DFT results

[DFT-r2SCAN] F-decorated O vacancy near the interface of amorphous HfO2 on amorphous InGaZn4O7, 1.8 Å deep in a-HfO2, measured from interface 1 (remark: one site in one model; the defect moves or rebonds away from this site; a lower structure may be missing; not checked against measurements): binding energy (positive if bound) relative to interstitial F 4.1 Å into the amorphous HfO2 (Fermi level at the VBM of amorphous InGaZn4O7) = -1.00 eV, binding energy (positive if bound) relative to interstitial F 4.1 Å into the amorphous HfO2 (Fermi level at mid-gap of amorphous InGaZn4O7) = 0.13 eV, binding energy (positive if bound) relative to interstitial F 4.1 Å into the amorphous HfO2 (Fermi level at the CBM of amorphous InGaZn4O7) = 0.13 eV